Crystal & Functional & R(Bi-H), central atom-ligand [Å] & IAO atomic charge at the Bi centre [e] & QTAIM charge on the central Bi [e] \\
\hline
gaseous BiH2 & PBE0-D3(BJ) & 1.788 & 0.19 & 0.57 \\